First-principles data

formula & theory & remark & result \\
\hline
cubic SrTiO3(110)/tetragonal CuAlS2(101) & r²SCAN+rVV10 with HSE06 band edges & - & valence-band offset (SrTiO3 minus CuAlS2) -2.33 eV; conduction-band offset (SrTiO3 minus CuAlS2) -2.13 eV \\
cubic KZnF3(110)/cubic CaF2(110) & r²SCAN+rVV10 with HSE06 band edges & - & valence-band offset (KZnF3 minus CaF2) 0.944 eV; conduction-band offset (KZnF3 minus CaF2) -2.17 eV \\
F-43m CuCl(110) on F-43m GaP(110) & r²SCAN+rVV10 with HSE06 band edges & - & valence-band offset (CuCl minus GaP) -0.216 eV; conduction-band offset (CuCl minus GaP) -0.0646 eV \\
F-43m ZnTe(111)B on R-3c Al2O3(0001), fit 2 & r²SCAN+rVV10 with HSE06 band edges & - & valence-band offset (ZnTe minus Al2O3) 2.52 eV; conduction-band offset (ZnTe minus Al2O3) -3.64 eV \\
monoclinic As2Te3(001)/trigonal Sm2O2S(01-11) & r²SCAN+rVV10 with HSE06 band edges & 4f levels left out & valence-band offset (As2Te3 minus Sm2O2S) 1.06 eV; conduction-band offset (As2Te3 minus Sm2O2S) -2.21 eV \\
cubic KF(100)/cubic AgCl(100) & r²SCAN+rVV10 with HSE06 band edges & - & valence-band offset (KF minus AgCl) -3.82 eV; conduction-band offset (KF minus AgCl) 2.22 eV \\
cubic NaI(100)/cubic AgI(110), fit 2 & r²SCAN+rVV10 with HSE06 band edges & - & valence-band offset (NaI minus AgI) -1.01 eV; conduction-band offset (NaI minus AgI) 1.18 eV \\
monoclinic AlNbO4(001)/cubic InP(100) & r²SCAN+rVV10 with HSE06 band edges & - & valence-band offset (AlNbO4 minus InP) -4.11 eV; conduction-band offset (AlNbO4 minus InP) -0.381 eV \\
cubic SrS(100)/cubic InP(100) & r²SCAN+rVV10 with HSE06 band edges & - & valence-band offset (SrS minus InP) -1.23 eV; conduction-band offset (SrS minus InP) 0.803 eV \\
tetragonal ZnF2(110)/cubic MgSe2(100) & r²SCAN+rVV10 with HSE06 band edges & - & valence-band offset (ZnF2 minus MgSe2) -3.90 eV; conduction-band offset (ZnF2 minus MgSe2) -0.408 eV \\
orthorhombic BaSiO3(001)/cubic ZnSe(100) & r²SCAN+rVV10 with HSE06 band edges & - & valence-band offset (BaSiO3 minus ZnSe) -2.70 eV; conduction-band offset (BaSiO3 minus ZnSe) 1.41 eV \\
tetragonal ZrO2(101)/rhombohedral GaGeTe(0001) & r²SCAN+rVV10 with HSE06 band edges & - & valence-band offset (ZrO2 minus GaGeTe) -3.17 eV; conduction-band offset (ZrO2 minus GaGeTe) 1.72 eV \\